Relaxed structures from a DFT study of K on Ga's site in Ga3AlP4 (P-43m)

They can include metastable forms and reference structures, such as a clean host or a free molecule. Learned potentials proposed many of the starting structures, and made any amorphous part.

A periodic cell (Al6Ga17KP24, atomic moments summing to 1 μB), relaxed in r2SCAN with forces of up to 0.10 eV/Å left:
48
Lattice="-5.4595 -5.4595 5.4595 -5.4595 5.4595 5.4595 -5.4595 0 -10.9189" pbc="T T T"
Ga -8.175 -0.022 -8.129
P -9.562 -1.401 -6.78
P -6.832 1.328 -6.826
Ga -8.145 -2.791 -5.488
Al -5.53 -0.014 -5.468
Ga -8.18 2.641 -5.492
P -9.319 -4.426 -4.354
P -6.852 -1.399 -4.063
P -9.562 1.333 -4.081
P -4.107 1.307 -4.086
K -10.552 -2.309 -2.967
Ga -10.9 2.722 -2.755
Ga -5.481 -2.711 -2.677
Ga -2.74 -0.032 -2.72
Ga -8.106 0.074 -2.711
P -12.246 1.342 -1.416
P -4.109 -1.369 -1.335
P -6.768 1.417 -1.343
P -9.579 4.075 -1.349
P -9.181 -0.997 -0.915
Al -5.472 -0.016 0.023
Ga -8.214 2.721 0.004
Ga -8.134 -2.803 0.102
Al -10.981 0.054 0.103
P -12.277 -1.446 1.362
P -6.807 -1.365 1.435
P -4.098 1.314 1.377
P -9.577 1.408 1.427
P -6.845 4.083 1.355
Ga -10.883 -2.739 2.7
Ga -13.625 -0.092 2.745
Ga -8.209 0.007 2.747
Ga -5.465 2.712 2.666
Ga -5.477 -2.725 2.79
P -6.838 -4.128 4.1
P -9.595 -1.358 4.069
P -12.305 1.345 4.095
P -6.849 1.411 4.06
P -4.121 4.011 4.065
Ga -8.275 -2.8 5.406
Al -5.47 0.06 5.39
Al -5.492 5.364 5.418
Al -10.948 -0.008 5.465
Ga -8.213 2.718 5.485
P -7.192 -1.067 6.504
P -9.627 1.393 6.837
P -6.846 4.066 6.838
Ga -8.296 0.035 8.234

A periodic cell (Al6Ga17KP24, atomic moments summing to 1.1 μB), relaxed in r2SCAN with forces of up to 0.10 eV/Å left:
48
Lattice="-5.4595 -5.4595 5.4595 -5.4595 5.4595 5.4595 -5.4595 0 -10.9189" pbc="T T T"
Ga -8.221 0 -8.135
P -6.857 1.314 -6.82
Ga -8.136 -2.728 -5.564
Al -5.56 -0.007 -5.458
Ga -8.21 2.648 -5.517
P -9.199 -4.575 -4.555
P -6.875 -1.401 -4.053
P -9.586 1.346 -4.107
P -4.13 1.329 -4.087
K -10.222 -2.645 -2.83
Ga -10.909 2.733 -2.774
Ga -5.484 -2.705 -2.675
Ga -2.758 -0.015 -2.72
Ga -8.129 0.113 -2.735
P -12.27 1.35 -1.451
P -6.881 -4.088 -1.373
P -9.604 4.09 -1.357
P -4.127 -1.352 -1.333
P -6.785 1.431 -1.339
P -9.185 -0.928 -0.9
Al -5.476 0.011 0.033
Ga -8.226 2.749 0.009
Ga -8.146 -2.762 0.123
Al -11.018 0.092 0.092
P -12.277 -1.454 1.336
P -1.423 -1.381 1.383
P -6.812 -1.34 1.445
P -9.586 1.417 1.42
P -4.106 1.357 1.368
P -6.856 4.108 1.356
Ga -10.882 -2.716 2.722
Ga -13.609 -0.123 2.743
Ga -5.486 2.719 2.676
Ga -5.482 -2.735 2.78
Ga -8.217 0.025 2.767
P -4.116 4.05 4.042
P -6.887 -4.085 4.099
P -4.15 -1.372 4.132
P -9.595 -1.345 4.088
P -6.845 1.412 4.075
Al -5.583 5.342 5.358
Ga -8.228 -2.694 5.476
Al -10.962 0.009 5.458
Al -5.558 0.01 5.459
Ga -8.23 2.715 5.474
P -6.929 -1.297 6.756
P -9.629 1.39 6.831
Ga -8.241 -0.012 8.13

A periodic cell (Al6Ga17KP24, charge +1, atomic moments summing to 0.5 μB), relaxed in r2SCAN with forces of up to 0.18 eV/Å left:
48
Lattice="-5.4595 -5.4595 5.4595 -5.4595 5.4595 5.4595 -5.4595 0 -10.9189" pbc="T T T"
P -6.8 -1.34 -9.541
P -9.473 4.018 -6.828
P -7.189 0.607 -6.081
Ga -8.319 -2.807 -5.483
Al -5.072 -0.043 -5.439
Ga -8.264 2.659 -5.264
P -7.09 -0.978 -4.502
P -9.556 -4.115 -4.057
P -9.692 1.396 -3.978
Ga -2.636 -0.015 -2.752
Ga -8.255 0.064 -2.669
Ga -10.992 2.777 -2.654
K -11.871 -2.935 -2.543
P -9.554 -1.362 -1.429
P -4.029 -1.32 -1.369
P -6.738 1.352 -1.394
P -9.41 4.048 -1.435
P -12.305 1.384 -1.332
Ga -8.175 -2.63 -0.084
Al -10.855 -0.016 -0.07
Al -16.259 -0.014 0.016
Al -5.394 0.023 0.013
Ga -8.077 2.716 -0.044
P -12.206 -1.404 1.306
P -6.801 -1.333 1.316
P -9.499 1.376 1.289
P -6.755 4.11 1.315
P -9.4 -4.045 1.381
P -4.002 1.354 1.419
Ga -13.585 -0.002 2.598
Ga -10.885 -2.753 2.674
Ga -5.572 -2.761 2.669
Ga -8.149 0.008 2.693
Ga -5.413 2.759 2.68
Ga -2.817 -0.213 2.803
Ga -10.651 2.557 2.889
P -9.554 -1.358 4.017
P -12.276 1.389 4.033
P -6.809 1.432 4.02
P -6.778 -4.148 4.1
P -4.256 -1.484 4.073
Ga -8.215 -2.77 5.358
Al -10.88 0.025 5.401
Al -5.415 0.101 5.368
Ga -8.135 2.743 5.468
P -7.143 -0.985 6.446
P -9.584 1.42 6.795
Ga -8.247 0.097 8.216

A periodic cell (Al6Ga17KP24, charge +1, atomic moments summing to 1.6 μB), relaxed in r2SCAN:
48
Lattice="-5.4595 -5.4595 5.4595 -5.4595 5.4595 5.4595 -5.4595 0 -10.9189" pbc="T T T"
P -7.156 0.932 -6.484
Ga -8.207 -2.826 -5.437
Al -5.384 -0.131 -5.399
Ga -8.275 2.706 -5.405
P -9.553 -4.132 -4.091
P -6.821 -1.449 -4.08
P -9.6 1.327 -4.05
P -4.076 1.336 -4.109
Ga -8.089 0.035 -2.775
Ga -2.713 -0.035 -2.751
Ga -10.939 2.723 -2.718
K -11.355 -2.417 -2.461
P -4.073 -1.375 -1.373
P -12.278 1.338 -1.39
P -6.761 1.387 -1.381
P -9.524 4.059 -1.398
P -9.208 -1.096 -1.07
Ga -8.092 -2.815 0.041
Al -16.309 -0.008 -0.001
Al -5.434 -0.016 -0.022
Ga -8.17 2.71 -0.028
Al -10.927 0.052 0.051
P -12.275 -1.41 1.316
P -4.072 1.349 1.342
P -6.813 4.085 1.324
P -6.79 -1.361 1.372
P -9.535 1.394 1.382
Ga -10.905 -2.739 2.666
Ga -5.493 -2.745 2.733
Ga -2.785 -0.124 2.659
Ga -13.662 -0.02 2.662
Ga -8.176 -0.003 2.701
Ga -5.449 2.736 2.66
Ga -10.907 2.71 2.772
P -9.582 -1.363 4.014
P -6.819 1.404 4.025
P -4.08 4.053 4.046
P -6.802 -4.15 4.074
P -4.107 -1.448 4.103
P -12.279 1.314 4.056
Ga -8.251 -2.804 5.324
Al -5.409 0.059 5.343
Al -10.919 -0.018 5.423
Ga -8.175 2.722 5.442
P -7.201 -1.003 6.384
P -9.611 1.407 6.784
P -6.794 4.073 6.79
Ga -8.28 0.082 8.18

A periodic cell (Al12Ga35KP48, charge +1, atomic moments summing to 0.5 μB), relaxed in r2SCAN with forces of up to 0.17 eV/Å left:
96
Lattice="5.4595 10.9189 5.4595 5.4595 5.4595 -10.9189 -5.4595 10.9189 -5.4595" pbc="T T T"
P 1.345 15.008 -12.273
Ga 2.728 13.655 -10.922
Al -0.056 16.401 -10.946
Al 5.458 16.355 -10.913
Ga 2.795 19.047 -10.817
P 3.731 9.864 -9.876
P 1.331 12.314 -9.578
P -1.381 15.019 -9.556
P 6.818 12.267 -9.54
P 4.085 15.008 -9.549
P 1.345 17.718 -9.546
P 4.134 20.477 -9.509
K 5.897 8.561 -8.524
Ga 5.454 13.648 -8.187
Ga 0.003 13.689 -8.219
Ga 2.725 16.371 -8.179
Ga 0.002 19.099 -8.179
Ga 5.465 19.072 -8.182
Ga 2.732 21.837 -8.17
Ga 5.462 24.553 -8.19
Ga 2.748 5.478 -8.134
Ga 2.633 10.978 -8.139
P 4.118 6.842 -6.854
P -1.303 12.266 -6.885
P 6.793 20.473 -6.856
P 1.368 9.516 -6.814
P 4.093 12.278 -6.822
P 1.366 15.004 -6.82
P 6.823 15.003 -6.827
P 4.097 17.727 -6.818
P 1.363 20.468 -6.824
P 4.092 23.207 -6.817
P 7.185 9.921 -6.404
Ga 2.76 8.119 -5.479
Al 0.008 10.908 -5.458
Ga -2.639 13.638 -5.542
Al -0.005 16.358 -5.462
Al 5.455 16.357 -5.454
Ga 8.1 19.037 -5.517
Ga 2.729 19.096 -5.469
Al 5.444 21.828 -5.465
Ga 2.728 13.643 -5.449
Ga 8.184 13.655 -5.446
Al 5.401 10.987 -5.345
P -3.757 11.888 -4.44
P 1.365 6.803 -4.092
P -1.323 9.503 -4.114
P 4.075 9.526 -4.084
P 1.364 12.271 -4.093
P -1.373 14.996 -4.074
P 4.092 15.004 -4.089
P 9.538 15.004 -4.069
P 1.371 17.716 -4.116
P 6.808 17.716 -4.08
P 4.086 20.465 -4.105
P 6.828 12.325 -4.04
Ga 0.036 19.106 -2.776
Ga 2.729 5.452 -2.724
Ga 0.041 8.179 -2.746
Ga -2.658 10.816 -2.683
Ga 2.731 10.907 -2.72
Ga 0.014 13.634 -2.721
Ga 5.443 13.668 -2.686
Ga 2.726 16.364 -2.732
Ga -2.633 16.469 -2.717
Ga 5.447 19.101 -2.738
Ga 2.732 21.839 -2.749
P 1.36 4.07 -1.358
P 4.093 6.811 -1.356
P -1.379 6.86 -1.409
P 1.367 9.545 -1.358
P -1.36 12.276 -1.36
P 4.091 12.271 -1.356
P 1.364 15.005 -1.36
P 6.821 15.015 -1.354
P 4.101 17.72 -1.373
P 1.394 20.436 -1.408
P -1.296 17.803 -1.342
Al 0.009 5.53 -0.082
Ga 2.732 8.176 0.003
Al 5.457 10.907 0
Ga 2.726 13.631 0.002
Ga 8.179 13.647 0.006
Al 0.016 16.369 0.009
Al 5.458 16.365 0.009
Ga 2.742 19.078 -0.012
P 4.092 9.544 1.361
P 1.36 12.265 1.358
P 6.815 12.278 1.362
P 4.085 15.003 1.364
P 1.37 17.742 1.362
Ga 2.724 10.902 2.722
Ga 5.452 13.637 2.72
Ga 2.727 16.368 2.718
P 4.094 12.27 4.088
Al 5.407 10.809 5.389

A periodic cell (Al12Ga35KP48, charge +1, atomic moments summing to 0.5 μB), relaxed in r2SCAN:
96
Lattice="5.4595 10.9189 5.4595 5.4595 5.4595 -10.9189 -5.4595 10.9189 -5.4595" pbc="T T T"
P 1.327 17.79 -15.017
Ga 2.711 21.811 -13.583
P 4.063 12.299 -12.284
P 1.461 14.983 -12.346
P 4.08 17.763 -12.289
Ga 2.734 19.207 -10.968
Ga 2.77 13.668 -10.903
Al 0.347 16.343 -10.867
Al 5.442 16.405 -10.927
Al 5.458 21.852 -10.917
P -1.68 15.408 -9.958
P 3.799 9.918 -9.928
P 1.322 12.321 -9.6
P 4.101 20.497 -9.55
P 4.115 15.024 -9.538
P 6.8 17.742 -9.544
P 1.467 17.814 -9.5
P 6.816 23.218 -9.55
Ga -0.01 8.177 -8.168
Ga 2.695 10.994 -8.158
Ga 5.471 13.647 -8.182
Ga 2.801 16.407 -8.166
Ga 8.176 16.376 -8.188
Ga 5.427 19.109 -8.207
Ga 2.711 21.838 -8.202
Ga 8.157 21.84 -8.181
Ga 5.448 24.568 -8.18
K 4.533 7.968 -7.969
Ga 0.197 13.501 -7.993
P 6.796 9.534 -6.862
P 1.425 9.49 -6.816
P -1.384 12.295 -6.835
P 4.111 12.286 -6.81
P 6.829 15.011 -6.807
P 1.377 15.077 -6.816
P 9.548 17.724 -6.811
P 4.136 17.75 -6.774
P 1.363 20.475 -6.817
P 6.757 20.485 -6.842
P 4.063 23.217 -6.825
P 3.689 6.071 -6.065
Al 0.034 10.91 -5.481
Al 5.529 10.881 -5.489
Ga 2.735 13.644 -5.458
Ga 2.72 19.101 -5.454
Ga 8.118 19.076 -5.532
Al 5.399 21.831 -5.462
Al -5.402 10.945 -5.436
Ga -2.752 13.629 -5.408
Ga 8.19 13.639 -5.443
Al -0.048 16.382 -5.44
Al 5.496 16.368 -5.418
Ga 2.616 8.123 -5.237
P 4.101 9.545 -4.104
P -1.391 9.608 -4.142
P 1.357 12.291 -4.107
P 6.793 12.291 -4.086
P -1.383 15.017 -4.083
P 4.064 15.025 -4.106
P 9.56 15.025 -4.08
P 1.342 17.742 -4.111
P 4.087 20.462 -4.079
P 1.153 6.853 -3.983
P 6.873 17.729 -4.012
Ga -2.737 11.007 -2.814
Ga 5.332 13.564 -2.769
Ga 2.62 5.552 -2.697
Ga 5.453 8.194 -2.719
Ga -0.128 8.289 -2.691
Ga 2.693 10.887 -2.743
Ga -0.014 13.653 -2.729
Ga 8.073 16.155 -2.654
Ga 2.7 16.381 -2.735
Ga -0.012 19.101 -2.735
Ga 2.712 21.823 -2.734
P 1.382 4.069 -1.377
P 4.078 6.834 -1.369
P 1.328 9.56 -1.36
P 4.03 12.232 -1.358
P 6.605 14.91 -1.375
P 1.353 15.018 -1.367
P -1.36 17.757 -1.358
P 4.059 17.751 -1.367
P 1.339 20.469 -1.384
Al 0.094 5.546 -0.076
Ga 8.055 13.608 -0.078
Ga 2.718 8.207 0.004
Al 5.442 10.909 -0.002
Ga 2.691 13.633 -0.002
Al 5.363 16.371 0.022
Ga 2.706 19.13 -0.005
P 1.392 6.833 1.387
P 4.085 9.56 1.368
P 6.798 12.28 1.38
P 4.042 14.992 1.385
Ga 5.427 13.646 2.743

A periodic cell (Al12Ga35KP48, atomic moments summing to 1.1 μB), relaxed in r2SCAN:
96
Lattice="5.4595 10.9189 5.4595 5.4595 5.4595 -10.9189 -5.4595 10.9189 -5.4595" pbc="T T T"
Ga 0 13.647 -13.648
P 1.362 15.013 -12.286
P 1.818 20.853 -11.827
Ga 2.713 13.654 -10.927
Al -0.056 16.363 -10.941
Ga 2.818 19.003 -10.833
P 3.64 9.939 -10.014
P 1.296 12.335 -9.573
P 4.093 14.996 -9.555
P 1.345 17.702 -9.551
P 6.812 12.241 -9.546
P -1.382 15.005 -9.541
P 4.131 20.467 -9.515
K 5.452 8.88 -8.19
Ga -2.716 10.916 -8.191
Ga 2.603 10.982 -8.175
Ga 5.458 13.635 -8.19
Ga -0.033 13.673 -8.182
Ga 2.726 16.356 -8.183
Ga 0.006 19.093 -8.184
Ga 5.459 19.07 -8.188
Ga 2.734 21.834 -8.172
Ga 2.749 5.442 -8.136
P 6.786 20.464 -6.864
P 4.055 6.772 -6.784
P 1.369 9.514 -6.818
P 4.109 12.238 -6.832
P -1.326 12.266 -6.847
P 1.372 14.99 -6.819
P 6.821 14.997 -6.827
P 4.096 17.718 -6.822
P 1.368 20.461 -6.824
P 4.094 23.202 -6.818
Ga 2.729 8.091 -5.455
Al 0.003 10.893 -5.471
Ga -2.727 13.55 -5.458
Ga 2.729 13.615 -5.456
Ga 8.204 13.658 -5.451
Al 0.002 16.346 -5.459
Al 5.452 16.349 -5.453
Ga 8.103 19.002 -5.544
Ga 2.733 19.09 -5.465
Al 5.443 21.822 -5.465
Al -0.007 5.449 -5.443
Al -5.403 10.903 -5.437
Al 5.448 10.978 -5.33
P 1.334 6.807 -4.063
P -1.354 9.543 -4.11
P 4.082 9.518 -4.093
P -4.059 12.233 -4.133
P 1.362 12.256 -4.096
P -1.365 14.976 -4.102
P 4.084 14.99 -4.096
P 9.556 15.016 -4.092
P 1.365 17.722 -4.112
P 6.815 17.7 -4.081
P 4.091 20.458 -4.102
P 6.834 12.343 -4.031
Ga 0.003 8.21 -2.76
Ga -2.753 10.904 -2.78
Ga 0.051 19.129 -2.757
Ga 2.719 5.442 -2.726
Ga 2.728 10.893 -2.725
Ga 0.007 13.628 -2.724
Ga 5.434 13.666 -2.677
Ga -2.605 16.438 -2.741
Ga 2.726 16.366 -2.734
Ga 5.453 19.091 -2.737
P 1.376 4.053 -1.363
P 4.102 6.797 -1.364
P -1.384 6.874 -1.417
P 1.37 9.528 -1.357
P -1.355 12.239 -1.379
P 4.083 12.26 -1.357
P 1.365 15.001 -1.366
P 4.095 17.723 -1.368
P -1.29 17.799 -1.356
P 1.382 20.467 -1.386
P 6.804 15.006 -1.344
Al 0.017 5.519 -0.127
Ga 2.736 8.154 -0.002
Al 0.008 10.891 -0.001
Al 5.46 10.903 -0.002
Ga 2.721 13.63 0.002
Ga 8.178 13.642 0.011
Al 0.016 16.366 0.004
Ga 2.737 19.103 -0.011
P 4.093 9.533 1.351
P 1.363 12.259 1.364
P 6.817 12.268 1.366
P 4.08 14.999 1.363
P 1.365 17.743 1.357
Ga 2.736 10.893 2.724
Ga 5.449 13.636 2.727
Ga 2.722 16.372 2.715
P 4.112 12.241 4.091

A periodic cell (Al12Ga35KP48, charge -1, atomic moments summing to 0.5 μB), relaxed in r2SCAN:
96
Lattice="5.4595 10.9189 5.4595 5.4595 5.4595 -10.9189 -5.4595 10.9189 -5.4595" pbc="T T T"
Ga 2.731 10.921 -13.637
P 1.35 15.024 -12.284
P 4.069 17.755 -12.298
Ga 2.758 8.223 -10.88
Al 0.008 10.917 -10.925
Al 5.391 10.894 -10.898
Ga 2.73 13.646 -10.937
Al -0.074 16.389 -10.933
Al 5.438 16.382 -10.924
Ga 2.81 19.121 -10.806
P 4.088 9.557 -9.555
P 1.377 12.287 -9.577
P 6.81 12.281 -9.565
P 4.085 15.016 -9.559
P 1.35 17.74 -9.564
P 6.807 17.737 -9.557
P -1.357 14.998 -9.532
P 4.17 20.482 -9.473
Ga 0.005 8.184 -8.187
Ga -2.707 10.922 -8.202
Ga 2.746 10.892 -8.241
Ga 0.045 13.647 -8.229
Ga 5.458 13.648 -8.189
Ga 2.728 16.386 -8.191
Ga 2.728 21.853 -8.179
Ga 5.455 24.572 -8.193
Ga 2.728 5.479 -8.134
K 6.249 8.215 -8.104
Ga 5.505 19.104 -8.137
P -1.283 12.277 -6.887
P 4.058 6.801 -6.801
P 1.378 9.548 -6.833
P 4.076 12.29 -6.836
P 1.367 15.015 -6.828
P 6.818 15.015 -6.826
P 4.107 17.732 -6.818
P 9.536 17.743 -6.834
P 1.365 20.472 -6.826
P 6.843 20.472 -6.807
P 4.096 23.21 -6.815
P 7.258 10.059 -6.322
Ga -2.672 13.622 -5.562
Ga 2.727 8.131 -5.477
Al 0.018 10.902 -5.474
Ga 2.73 13.649 -5.458
Al -0.021 16.351 -5.47
Ga 2.738 19.1 -5.47
Ga 2.729 2.737 -5.448
Al -0.01 5.46 -5.433
Al 5.399 11.006 -5.369
Ga 8.182 13.652 -5.448
Al 5.471 16.379 -5.439
P -3.765 11.872 -4.511
P 1.361 6.807 -4.073
P -1.295 9.493 -4.107
P 4.068 9.54 -4.096
P 1.357 12.282 -4.097
P -1.4 15 -4.086
P 4.096 15.011 -4.088
P 9.53 15.016 -4.082
P 1.369 17.71 -4.138
P 6.832 17.745 -4.088
P 4.101 20.467 -4.108
P 6.801 12.347 -4.028
Ga -2.671 10.822 -2.753
Ga 0.054 19.112 -2.787
Ga 2.728 5.442 -2.725
Ga 0.029 8.157 -2.719
Ga 5.457 8.192 -2.733
Ga 2.725 10.916 -2.726
Ga 0.001 13.651 -2.73
Ga 5.449 13.686 -2.665
Ga 2.727 16.372 -2.738
Ga -2.659 16.489 -2.72
P 1.348 4.094 -1.359
P -1.355 6.836 -1.375
P 4.091 6.822 -1.363
P 1.356 9.563 -1.359
P 4.082 12.28 -1.353
P 1.36 15.018 -1.36
P 4.094 17.727 -1.37
P -1.284 17.821 -1.365
P 1.39 20.44 -1.426
P 6.809 15.026 -1.328
Ga 2.722 8.189 0
Al 5.459 10.916 -0.002
Ga 2.72 13.642 0.009
Al 0.008 16.388 0.009
Ga 2.738 19.099 -0.011
P 4.097 9.552 1.354
P 6.825 12.277 1.361
P 4.082 15.007 1.373
P 1.372 17.751 1.367
Ga 2.726 10.914 2.722
Ga 5.46 13.636 2.731
Al 5.406 10.825 5.368

A periodic cell (Al12Ga35KP48, charge -2), relaxed in r2SCAN:
96
Lattice="5.4595 10.9189 5.4595 5.4595 5.4595 -10.9189 -5.4595 10.9189 -5.4595" pbc="T T T"
P 1.352 15.027 -12.297
P 2.003 21.117 -11.654
Ga 2.738 8.199 -10.906
Al 5.39 10.904 -10.934
Ga 2.708 13.647 -10.938
Al -0.077 16.344 -10.926
Al 5.438 16.377 -10.929
Al 5.422 21.839 -10.926
Ga 2.806 19.101 -10.845
P 4.026 9.603 -9.634
P 1.343 12.305 -9.567
P 4.081 15.006 -9.565
P 1.336 17.728 -9.584
P 6.806 17.729 -9.553
P 6.81 23.199 -9.567
P -1.376 14.983 -9.517
P 4.163 20.447 -9.474
Ga 2.721 10.9 -8.262
Ga -2.702 10.933 -8.199
Ga 0.007 13.643 -8.195
Ga 5.453 13.632 -8.196
Ga 2.717 16.38 -8.206
Ga 2.729 21.844 -8.197
Ga 8.173 21.839 -8.184
Ga 5.452 24.573 -8.195
Ga 5.498 19.102 -8.138
K 5.878 8.489 -7.763
P 1.373 9.544 -6.841
P -1.317 12.279 -6.85
P 4.081 12.263 -6.839
P 1.366 15.013 -6.829
P 6.815 15.001 -6.831
P 4.096 17.723 -6.825
P 9.544 17.729 -6.828
P 1.357 20.469 -6.837
P 6.83 20.467 -6.81
P 4.089 23.207 -6.82
P 3.959 6.682 -6.744
Ga 2.72 2.73 -5.451
Ga 2.699 8.114 -5.473
Al 0.006 10.891 -5.481
Ga -2.741 13.575 -5.492
Ga 2.728 13.636 -5.467
Ga 8.193 13.635 -5.457
Al -0.017 16.36 -5.471
Al 5.45 16.356 -5.452
Ga 2.732 19.097 -5.476
Al 5.46 21.837 -5.466
Al -0.018 5.47 -5.426
Al 5.467 11.002 -5.383
P -4.034 12.16 -4.235
P 1.331 6.827 -4.052
P -1.337 9.525 -4.109
P 4.073 9.541 -4.13
P 1.35 12.276 -4.107
P -1.392 14.995 -4.119
P 4.078 15.002 -4.083
P 9.54 15.014 -4.101
P 1.363 17.729 -4.129
P 6.812 17.724 -4.105
P 4.095 20.465 -4.109
P 6.79 12.368 -4.007
Ga 5.448 8.189 -2.753
Ga -2.745 10.896 -2.81
Ga 0.066 19.15 -2.764
Ga 2.708 5.441 -2.728
Ga -0.014 8.188 -2.723
Ga 2.717 10.903 -2.743
Ga -0.02 13.643 -2.738
Ga 5.427 13.678 -2.651
Ga 8.149 16.343 -2.706
Ga 2.717 16.375 -2.735
Ga -2.66 16.455 -2.747
Ga 5.464 19.097 -2.736
P 1.35 4.087 -1.358
P -1.378 6.847 -1.384
P 4.088 6.819 -1.377
P 1.356 9.555 -1.363
P -1.389 12.266 -1.389
P 4.058 12.268 -1.355
P 1.343 15.012 -1.37
P 4.089 17.735 -1.367
P -1.283 17.83 -1.409
P 1.401 20.477 -1.409
P 6.777 15.015 -1.318
Ga 2.721 8.18 -0.006
Al 5.449 10.912 -0.008
Ga 2.702 13.64 0.007
Ga 2.727 19.106 -0.008
Al 0.016 21.803 -0.034
P 1.345 6.81 1.338
P 4.091 9.552 1.349
P 6.814 12.275 1.359
P 4.072 15.006 1.37
Ga 2.729 10.91 2.727
Ga 5.449 13.64 2.736

A periodic cell (Al12Ga35KP48, charge -2), relaxed in r2SCAN:
96
Lattice="5.4595 10.9189 5.4595 5.4595 5.4595 -10.9189 -5.4595 10.9189 -5.4595" pbc="T T T"
Ga 2.727 10.938 -13.649
Ga 0.006 13.679 -13.645
P 4.059 12.324 -12.274
P 1.373 15.062 -12.3
Ga 2.748 8.262 -10.941
Al 0.016 10.939 -10.927
Ga 2.703 13.672 -10.916
Ga 2.751 19.183 -10.945
Al -0.01 16.305 -10.835
P 4.031 9.698 -9.697
P 1.334 12.331 -9.55
P 4.101 15.029 -9.566
P 1.378 17.771 -9.585
P -1.352 14.949 -9.463
P 4.123 20.49 -9.541
Ga 2.747 10.95 -8.267
Ga 0.021 8.194 -8.195
Ga -2.702 10.93 -8.185
Ga 5.469 13.657 -8.198
Ga 2.733 16.395 -8.207
Ga 5.461 19.123 -8.192
Ga 2.743 21.865 -8.2
Ga -0.007 13.615 -8.135
K 5.016 7.874 -7.787
P 1.4 9.567 -6.854
P 6.805 20.485 -6.854
P 6.95 9.693 -6.773
P -1.328 12.258 -6.8
P 4.111 12.287 -6.84
P 1.381 15.025 -6.834
P 6.839 15.026 -6.83
P 4.101 17.747 -6.827
P 1.379 20.486 -6.84
P 4.102 23.225 -6.821
P 3.456 6.189 -6.187
Ga -2.709 8.204 -5.469
Al -5.387 10.941 -5.476
Al 0.032 10.894 -5.461
Al 5.536 10.948 -5.478
Ga -2.712 13.632 -5.464
Ga 2.754 13.655 -5.48
Ga 8.213 13.668 -5.454
Al 0.011 16.378 -5.473
Al 5.48 16.39 -5.458
Ga 2.744 19.12 -5.466
Ga 2.729 2.747 -5.449
Al 0.033 5.471 -5.444
Ga 2.65 8.194 -5.376
P -4.016 12.254 -4.185
P -1.337 9.551 -4.102
P 4.12 9.575 -4.12
P 1.378 12.298 -4.111
P 6.82 12.327 -4.076
P -1.35 15.034 -4.105
P 4.103 15.021 -4.1
P 9.579 15.05 -4.108
P 1.382 17.741 -4.118
P 6.847 17.766 -4.112
P 4.114 20.488 -4.107
P 1.287 6.865 -3.994
Ga -2.718 10.95 -2.801
Ga 0.01 2.742 -2.727
Ga 2.721 5.461 -2.731
Ga -0.061 8.211 -2.679
Ga 5.465 8.194 -2.745
Ga 2.717 10.902 -2.747
Ga 5.4 13.601 -2.709
Ga 0.004 13.658 -2.738
Ga 8.11 16.303 -2.733
Ga -2.685 16.423 -2.716
Ga 2.748 16.388 -2.732
Ga 0.042 19.123 -2.749
P 1.373 4.105 -1.36
P 4.102 6.835 -1.372
P 1.357 9.566 -1.361
P 4.056 12.24 -1.352
P -1.361 12.3 -1.377
P 6.738 14.939 -1.378
P 1.372 15.03 -1.371
P 4.12 17.746 -1.363
P -1.312 17.797 -1.374
P 1.388 20.471 -1.397
Al -0.009 5.502 -0.029
Ga 2.736 8.202 -0.003
Al 0.001 10.944 -0.01
Al 5.471 10.915 0.001
Ga 2.73 13.657 0.001
Al 0.011 16.4 -0.001
P 1.382 6.844 1.354
P 4.104 9.565 1.365
P 1.367 12.296 1.366
P 6.831 12.282 1.365
P 4.096 15.028 1.362
P 1.371 17.771 1.357
Ga 2.749 10.942 2.737
P 4.111 12.302 4.099

A periodic cell (Al6Ga17KP24, charge -2), relaxed in r2SCAN with forces of up to 0.18 eV/Å left:
48
Lattice="-5.4595 -5.4595 5.4595 -5.4595 5.4595 5.4595 -5.4595 0 -10.9189" pbc="T T T"
P -7.264 0.857 -6.417
Ga -8.174 -2.79 -5.463
Ga -8.239 2.708 -5.455
Al -5.448 -0.1 -5.43
P -9.509 -4.167 -4.169
P -6.771 -1.455 -4.051
P -9.59 1.382 -4.079
Ga -2.719 -0.02 -2.788
Ga -8.086 0.059 -2.814
Ga -10.924 2.722 -2.716
K -11.02 -2.692 -2.132
P -4.062 -1.354 -1.365
P -12.262 1.347 -1.396
P -6.714 1.43 -1.442
P -9.516 4.09 -1.402
P -9.105 -0.951 -1.042
Ga -8.149 2.714 -0.057
Ga -8.087 -2.716 0.004
Al -16.306 -0.022 -0.049
Al -5.436 0.016 -0.031
Al -10.838 0.087 0.013
P -9.527 -4.097 1.304
P -12.217 -1.38 1.273
P -4.056 1.377 1.308
P -6.786 4.089 1.311
P -6.723 -1.389 1.389
P -9.518 1.437 1.406
Ga -13.619 -0.023 2.619
Ga -5.438 -2.788 2.747
Ga -10.845 -2.681 2.661
Ga -2.768 -0.083 2.662
Ga -8.123 0.017 2.675
Ga -5.411 2.739 2.669
Ga -10.888 2.717 2.799
P -9.507 -1.335 4.017
P -6.764 1.396 4.024
P -6.822 -4.15 4.054
P -4.098 -1.448 4.061
P -12.267 1.323 4.073
Ga -8.153 -2.7 5.382
Al -10.882 -0.012 5.412
Al -5.429 0.006 5.388
Ga -8.142 2.72 5.421
P -6.854 -1.284 6.642
P -9.544 1.374 6.774
P -6.784 4.081 6.782
Ga -8.141 -0.005 8.072
P -9.504 -1.375 9.472
